DFT results

* YFe2Ga2C (space group P4/mmm), -1.5% biaxial strain in the (001) plane: r2SCAN meta-GGA DOS within ~0.2 eV of EF 0.485 states/eV per atom, E_strain 8.111 meV/atom, average of the two in-plane principal stresses (tension taken as positive) -6.588 GPa
* SnGeSi2O8 (space group P2/m): HSE06 hybrid DFT calculated energy band gap 4.5 eV
* K2NaIrH6 (space group Fm-3m), -0.8% biaxial strain in the (110) plane: r2SCAN meta-GGA calculated density 3.901 g cm⁻³, mean NN distance 1.972 Å, shortest Ir–X distance (X in the first shell) 1.680 Å, longest Ir bond length in the first coordination shell 1.681 Å, perpendicular strain ε⊥ along the (110) normal 0.414 %
* BaMgO2 (space group P4/nmm): MACE-MPA-0 (machine-learned potential) (remark: doubtful: the cell is unstable against strain in DFT) single-crystal elastic constant C11 87.98 GPa, single-crystal elastic constant C12 152.5 GPa, single-crystal elastic constant C13 37.92 GPa, single-crystal elastic constant C33 150.5 GPa, single-crystal elastic constant C44 35.23 GPa
* ordered In0.375Ga0.625As (space group P3m1): GGA-PBEsol calculated energy band gap 0.0 eV
* CN6O (space group Pnma), at 8 GPa: B3LYP calculated energy band gap 4.8 eV
* In3SbTe2 (space group Immm), at 2 GPa: PET-OMat-S (machine-learned potential) mean atomic volume 29 Å³ per atom
* Ba6MoWO12 (space group R-3): mBEEF (remark: doubtful) direction-averaged hole mass mh (harmonic mean) 4.438 m_0
* InGa3Bi4S4 (space group P1): BEEF-vdW electron effective mass 0.36 m_0
* full-Heusler TaFe2Al: GGA-PBEsol mean atomic volume 12 Å³ per atom
* ordered BaAl1.5Ga0.5Te4 (space group P-42m): HSE06 hybrid DFT calculated density 4.808 g cm⁻³, mean NN distance 2.774 Å, a-axis lattice constant 8.612 Å, unit-cell parameter c 6.735 Å, mean Al–neighbor distance (4 nearest neighbors) 2.631 Å, mean Ga–neighbor distance (4 nearest neighbors) 2.640 Å
* HfNi2Si2 (space group I4/mmm), at 20 GPa: r2SCAN meta-GGA DOS within ~0.2 eV of EF 0.493 states/eV per atom